At the PBEsol ΔSCF on r2SCAN+rVV10 geometries level, a Hf atom (bonded to 3 N and 5 C, and to 2 O of the surface) of intact adsorbed HfCp(NMe2)3 on bare monoclinic-phase HfO₂ (1̄11) substrate (adsorption density 0.76 nm⁻²) (remark: not checked against measurements; less sure for a transition metal in a compound) shows a core-level Hf 4f7/2 binding-energy shift (relative to Hf bonded to 3 N and 5 C in gaseous HfCp(NMe2)3) of 0.68 eV.